Crystal; Symmetry; Case; Method; Remark; Result
B3-type GaN with cation-site occupancies of 8.33% Li and 16.7% Ti; -; stress-free, one quasi-random Ga36Ti8Li4N48 cell; DFT (LDA); not checked against measurements; lattice parameter a 4.475 Å
hydroxylated bixbyite Y2O3(111) surface with a bridging OH density of 3.1 nm⁻²; -; reaction O-H* + YCp3 → O-Y(C5H5)2* + CpH (first ligand exchange), 1.94 nm² cell; transition-state theory on r2SCAN+rVV10; "this method missed its lab check on barriers; a higher saddle may lie on the way"; "log10[k(100 °C)/s⁻¹], starting from the adsorbed state 3.9; log10[k(200 °C)/s⁻¹], starting from the adsorbed state 5.8; log10[k(300 °C)/s⁻¹], starting from the adsorbed state 7.1; log10[k(400 °C)/s⁻¹], starting from the adsorbed state 8.0"
aqueous scission of the indium–nitrogen bond in In(NH2)2(NH3)-NHIn(NH2)2(NH3) (a molecular model for InN) by HF in the presence of H3O⁺; -; 3 further explicit waters, etchant at 1 mol/L, its parts already together, a path on which the metal first binds the new group; LC-ωPBE-D3(BJ)/SMD//B3LYP-D4; "this method missed its lab check; includes the metal's uptake of water; the metal may hold too few waters; forms with a further bridge, which can be much lower, were left out"; "reactant-complex free energy at 25 °C, referenced to the free reactants -419.5 kJ/mol; relative Gibbs energy of TS1 (In-F formation, 25 °C, separated reactants taken as zero) -389.9 kJ/mol; Gibbs free energy of the intermediate (bond intact, new non-water ligand on the metal) relative to the separated reactants at 25 °C -438.2 kJ/mol; free energy of the second transition state (In–N bond breaking) relative to the isolated reactants at 25 °C -351.6 kJ/mol; Gibbs free energy of the product complex relative to the separated reactants at 25 °C -431.1 kJ/mol"
cubic W; Pm-3n; substitutional Li (Li(W)), the lowest of the inequivalent sites; optB86b-vdW on r2SCAN geometries; not checked against measurements; dissolution energy of Li, referenced to bulk Li 1.97 eV
the reaction Si2H6* → SiH3SiH2* + H* on Ir(211) precovered with 1.6 acac per nm²; -; 1.82 nm² cell, acac: acetylacetonate; rev-vdW-DF2; "the layer has a lower arrangement that the search missed; the search may have missed a lower arrangement of the layer; the saddle is mainly another motion than the bond's breaking; a reactant or product has no intact minimum"; "Si–H distance in the transition state, breaking bond 1.52 Å; imaginary frequency of the transition state (magnitude, rigid slab) 17 cm⁻¹; net QTAIM charge on the adsorbate in the transition state 0.03 e; ZPE(TS) − ZPE(reactant state) -0.02 eV"
reaction of [Pt(C3H4N2)(H2O)3]²⁺ with C3H4N2 in water to give [Pt(C3H4N2)2(H2O)2]²⁺ and H2O; -; ligand, in any protonation state: pyrazole; r2SCAN-D4/SMD//B3LYP-D4 with 12 explicit outer waters; "the same calculation in ωB97M-V/SMD missed its lab check; the method's mean absolute error on like measurements is 2.9 log units"; log₁₀ K_bind (25 °C) 12.4
zinc-blende GaAs; F-43m; B–H defect pair (B(Ga)–H(i)), charge -1, C3v symmetry, local vibrational mode: the 2nd highest of 4, a bend or wag of H across its bond to B, 2-fold degenerate; HSE06 at r2SCAN's lattice; -; harmonic frequency calculated in the 64-atom host supercell with one k-point 1014 cm⁻¹
O_3≡Si• dangling-bond centre near the interface of nitrided SiO2 on Si0.75Ge0.25(110) strained to Si; -; 6.1 Å into the amorphous SiO2 from interface 1, total charge 0, reaction: Si• + H2O → Si-OH + H; LC-ωPBE; "one path at one site in one model; the bonds that change differ from those named; only one step of a longer route, starting from an intermediate; not checked against measurements"; saddle-point energy relative to the neutral dangling bond and H2O at infinite separation 0.61 eV
amorphous oxide with a metal composition of In:Ga:Zn = 5:1:3; -; "O atom (bonded to 4 In; 3.03 Å from the defect) at an O vacancy holding one H (charge -1; as H on metal; the missing O was bonded to 2 In and 2 Zn; nearest metals In at 1.6 Å, In at 2.0 Å, Zn at 2.1 Å, Zn at 3.2 Å and Zn at 3.5 Å)"; DFT-r2SCAN; "such values missed their lab check; a learned potential made the glass; metals trap two of the electrons, and in HSE06 such forms are almost never as stable as charge +1"; "¹⁷O quadrupole coupling C_Q (eQV_zz/h) -2.45 MHz; EFG tensor asymmetry 0.47"
wurtzite AlN; P63mc; Os on Al's site, net spin 3 μB at charge -2 and 2 μB at charge -3; HISS; -; "configuration-coordinate difference ΔQ between the q = -2 and q = -3 equilibrium geometries 3.93 amu^½ Å; largest atom displacement on changing charge state, -2/-3 0.26 Å"
surface obtained by adding 29.0 F atoms per nm² to bare Al(111); -; recoil ejection of F from the surface, kick along the outward normal to the F atom, which has 2 F-Al bonds to the surface and is outermost, 0.83 nm² cell at 0 K, one trajectory after a recoil of 10.41 eV; r2SCAN molecular dynamics; the fragment may still share charge with the slab where its flight was stopped; "instantaneous restoring force experienced by F at time 5.35 fs 4.01 eV/Å; instantaneous restoring force experienced by F at time 11.3 fs 4.05 eV/Å; instantaneous restoring force experienced by F at time 16.98 fs 3.19 eV/Å; instantaneous restoring force experienced by F at time 24.87 fs 2.21 eV/Å; instantaneous restoring force experienced by F at time 34.03 fs 1.32 eV/Å; instantaneous restoring force experienced by F at time 42.61 fs 1.04 eV/Å"
cubic NiSi2; Fm-3m; substitutional Sn impurity at the Ni site (Sn(Ni)); DFT-r2SCAN; not checked against measurements; solution energy of Sn relative to bulk Sn and bulk Ni 5.75 eV
Ta(110) surface carrying 1.1 adsorbed chlorine atoms per nm², with no termination before adsorption; -; removal of one surface atom as Ta(g), 0.92 nm² cell; RPBE//r2SCAN+rVV10; "not checked against measurements; an upper bound; r2SCAN+rVV10's magnetism here may be an artefact"; lowest removal energy found among the sites, with any ligands supplied by the surface 8.55 eV
Ga dangling bond with three N back-bonds and added SH near the Si3N4 interface on the polar faces of GaN; -; 0.6 Å into the GaN from interface 1, the Ga face, (0001), of GaN against Si3N4; HISS; "one site in one model; the site was built around H, so may be tight; a lower structure may be missing; the passivant also bonds to other atoms; a nearby site is lower; a lower state of another sort isn't counted; the defect moves or rebonds away from this site; its depth differs with its charge; not checked against measurements"; "Eb (positive if bound) relative to an isolated SH radical at fixed charge 0 2.58 eV; E_bind (gas-phase SH radical reference, >0 = bound), EF at midgap of GaN 1.48 eV"
HfZrO4; Pc; C–C defect pair (C(O)–C(O)), polar orthorhombic phase, Hf and Zr in alternate (001) planes, charge +1, spin 1/2, on the O site with 2 Hf and 2 Zr at a mean 2.19 Å and the O site with 2 Hf and 2 Zr at a mean 2.19 Å, about C1 symmetry, nucleus: Hf with 7 O at 2.05 to 2.26 Å, 4.72 Å from the atom with the most spin; PBEsol on HSE06 geometries; "hardly checked against measurements for such a metal; this charge is never the stable one; the isotropic part lacks core polarization"; "isotropic hyperfine coupling constant of ¹⁷⁷Hf 11.8 MHz; ¹⁷⁷Hf anisotropic hyperfine parameter b (A∥ = a + 2b) 0.84 MHz"
Pr-doped monoclinic ZrO2 (P21/c) with Pr on 12.5% of cation sites and charge-compensating vacancies on 3.12% of O sites; -; stress-free, one quasi-random Zr28Pr4O62 cell; r2SCAN+rVV10; -; "β angle 98.4 deg; cell volume divided by the number of cation sites 36.21 Å^3"
cubic MgO; Fm-3m; substitutional Cu impurity at the Mg site (Cu(Mg)), net spin 2 μB at charge +1 and 1 μB at charge 0; DD-r2SCAN; such values missed their lab check; "lattice relaxation energy in charge state +1, starting from the relaxed structure of charge state 0 1.27 eV; HR factor, q = +1, starting at the q = 0 geometry 18; effective vibrational energy ħΩ of the charge +1 state along the +1/0 configuration coordinate 65 meV; lattice relaxation energy in charge state 0, starting from the relaxed structure of charge state +1 1.41 eV; HR factor, q = 0, starting at the q = +1 geometry 19; effective vibrational energy ħΩ of the charge 0 state along the +1/0 configuration coordinate 68 meV"
reaction of ZrH3Cl with H2 to form ZrH4 and HCl in the gas phase; -; -; ωB97X-D3(BJ); -; "Zr–Cl interatomic distance for the bond that reacts in the first reactant 2.31 Å; first-reactant Mayer bond order for the Zr–Cl bond that undergoes reaction 1.12; Zr Hirshfeld charge (first reactant) 0.70 e; length of the reacting H–H bond in the second reactant 0.76 Å; MBO(H–H) for the reacting bond in the second reactant 1.00"
amorphous oxide with a metal composition of In:Ga:Zn = 4:1:1; -; defect-free; r2SCAN with semicore states; "such values missed their lab check; a learned potential made the glass"; "per-sample mean magnitude of the ¹⁷O nuclear quadrupole coupling constant C_Q, averaged across 7 quenched samples 3.27 MHz; minimum over 7 quenched structures of the average absolute quadrupolar coupling C_Q for ¹⁷O 2.97 MHz; upper end of the range of mean ¹⁷O C_Q magnitudes across 7 quenched samples 3.57 MHz; 1σ spread in mean magnitude of C_Q for ¹⁷O between 7 independently quenched samples 0.19 MHz; mean size of the quadrupole coupling C_Q of ⁶⁷Zn, mean over 7 quenched samples 23.0 MHz; lowest average absolute ⁶⁷Zn quadrupole coupling constant C_Q of 7 quenched models 17.7 MHz"
amorphous Ga2O3; -; "O atom (bonded to 3 Ga; 2.92 Å from the defect) at an O vacancy (charge 0; the missing O was bonded to 3 Ga; nearest metals Ga at 1.4 Å, Ga at 1.5 Å, Ga at 2.3 Å, Ga at 3.3 Å and Ga at 3.3 Å)"; DFT-r2SCAN; "not checked against measurements; a learned potential made the glass; with the core hole its sign may differ"; "O 1s BE shift (initial state only) vs. mean O BE of the defect-free film 0.02 eV; initial-state chemical shift of the O 1s XPS binding energy from the same atom's defect-free value -0.17 eV"
Si0.5Ge0.5(100), with OH on each dimer's Si and H on its Ge, on alternate sides of the row; -; "Si atom (in Cl5Si2; bonded to 3 Cl and Si) of the adsorbed product of the step O-H* + Si2Cl6 → O-Si(SiCl3)Cl2* + HCl (SiCl3 = trichlorosilyl), coverage 0.82 per nm²"; r2SCAN ΔSCF on r2SCAN+rVV10 geometries; "its lab check passed, but had no case like this; one random arrangement of the alloy; the product may have lower forms"; "Si 2p3/2 core ionization energy (relative to the vacuum level of the surface with no adsorbate, calibrated using one experimental peak) 107.75 eV; ΔBE(Si 2p3/2) vs. the substrate peak 4.12 eV; initial-state Si 2p3/2 chemical shift referenced to the substrate signal 2.49 eV; final-state (screening) contribution to the Si 2p3/2 binding energy shift from the substrate line 1.63 eV"
amorphous In-Zn oxide (In:Zn = 1:2); -; "Zn atom (bonded to 4 O; 3.92 Å from the defect) at an O vacancy holding one H (charge +1; as H on metal; the missing O was bonded to 4 Zn; nearest metals Zn at 1.9 Å, Zn at 1.9 Å, Zn at 2.0 Å, Zn at 2.5 Å and Zn at 3.5 Å)"; HSE06 on r2SCAN geometries; "such values missed their lab check; a learned potential made the glass"; C_Q(⁶⁷Zn) 16.6 MHz
CH3OH(ads) → CH3O(ads) + H(ads) on Ru(10-15) at a PhEt precoverage of 1.8 nm⁻²; -; 1.69 nm² cell, PhEt: ethylbenzene; RPBE//rev-vdW-DF2; the clean surface's cell may differ in width; ΔΔE_TS (covered − clean, each vs. gas phase) 0.20 eV
adsorbate-free Rh(111); -; band of the Rh-O stretch of O bonded to C and Rh (one mode per cell) at the reacting site after the step CoCp(CO)2 → Co(C5H5)(CO)* + CO*, 1.0 nm² cell; rev-vdW-DF2; the product may have lower forms; mean length of the bonds involved in the stretch 2.205 Å
intermediate formed when GeH4 oxidatively adds to RhCl(CO)2 in the gas phase to afford RhH(GeH3)Cl(CO)2; -; singlet, with both the old and the new bonds; ωB97X-D3(BJ); -; "relative entropy at 298 K and 1 bar (vs. separated reactants) -135.2 J/(mol K); sum of Hirshfeld atomic charges Σq over the fragment from reactant 1 -0.10 e"
ferroelectric o-phase (Pca21) HfO2 (001) layer between two grounded Ir (110) contacts; -; 8 cation planes thick, fcc Ir strained to fit the film, abrupt single-domain model, polarization counted from cubic fluorite, polarized from bottom to top, with one O moved from the film's outermost layer into the electrode at the bottom interface, one per 79 Å², neutral cell, planes counted from the interface that the polarization points away from; r2SCAN+rVV10; not checked against measurements; "electronic density of states D(EF) in cation layer 7 0.0054 per eV per cation; electronic density of states D(EF) in cation layer 8 0.10 per eV per cation"
initially bare TiN(100), after adding 8.4 Cl per nm²; -; one impact of a neutral 25 eV Ar atom, incident along the normal, aimed at a point 0.1 Å from the highest atom, which is Cl, on a line that passes 0.10 Å from Cl 2.2 Å above the top and 0.10 Å from Ti at the top, slab at 0 K, at the moment of the greatest force on the projectile; r2SCAN molecular dynamics; one trajectory, not a mean; "F_net on the projectile 31.6 eV/Å; distance r from the incident particle to the nearest Cl atom 1.59 Å; projectile depth coordinate measured from the host's highest atom (positive into the solid) -3.46 Å; E_kin of the projectile 4.44 eV"
hydroxyl-terminated α-Al2O3(0001) at a bridging OH coverage of 15.3 nm⁻²; -; "C atom (in C5H5Co; bonded to H, 2 C and Co; one of 5 alike) of the adsorbed product of the step O-H* + CoCp2 → O-Co(C5H5)* + CpH, coverage 0.73 per nm²"; r2SCAN+rVV10; "the program warned about the relaxation's electronic state; the product may have lower forms"; "bond distance R(C–H) 1.08 Å; length of the shortest carbon–carbon bond 1.41 Å; maximum C–C bond length 1.42 Å; bond distance R(C–Co) 2.32 Å; height relative to the topmost heavy atom of the surface before adsorption 3.3 Å"
Pca2₁ ZrO2 with 3.12% La on cation sites and 1.56% H on anion sites; -; stress-free, one quasi-random Zr31LaO63H cell; r2SCAN+rVV10; -; "CN_eff(La) 7.0; mean interatomic distance from La to its bonded neighbors 2.366 Å; CN_eff(Zr) 6.7; mean interatomic distance from Zr to its bonded neighbors 2.146 Å; CN_eff(O) 3.4; mean interatomic distance from O to its bonded neighbors 2.148 Å"
aqueous-phase complexation reaction Mo(OH)4(H2O)2 + C3H4O4 ⇌ MoO(C3H2O4)(H2O)3 + 2 H2O; -; ligand, in any protonation state: malonate; PBE0-D3(BJ)/SMD//B3LYP-D4 with 12 explicit outer waters; not checked against measurements, and ωB97M-V/SMD's mean absolute error on binding constants is 2.5 log units; base-10 logarithm of the equilibrium constant at 25 °C 3.9
gaseous Cu(acac)(NH3); -; name: (acetylacetonato)(ammine)copper; G0W0@ωB97X-D3(BJ)//ωB97X-D3(BJ); not checked against measurements; "vertical ionization energy from occupied level 13 (counted from the HOMO, degenerate levels as one) 13.8 eV; vertical ionization energy from occupied level 14 (counted from the HOMO, degenerate levels as one) 14.5 eV; vertical ionization energy from occupied level 15 (counted from the HOMO, degenerate levels as one) 15.3 eV; vertical ionization energy from occupied level 16 (counted from the HOMO, degenerate levels as one) 15.5 eV; vertical ionization energy from occupied level 17 (counted from the HOMO, degenerate levels as one) 16.7 eV; vertical ionization energy from occupied level 18 (counted from the HOMO, degenerate levels as one) 18.1 eV"
clean Si(111) 2×2 surface with Si adatoms; -; "reaction GeH3SiH3(g) → GeH3* + SiH3* (dissociative adsorption; GeH3 goes to the Si adatom and SiH3 to the Si rest atom) at an adatom and the nearest rest atom (bare Si and bare Si), 1.54 nm² cell"; transition-state theory on HSE06-D3(BJ)//r2SCAN+rVV10; r2SCAN+rVV10 missed its lab check on barriers; "log10[k(800 °C)/s⁻¹], starting from the adsorbed state 9.3; log10[k(1000 °C)/s⁻¹], starting from the adsorbed state 9.6"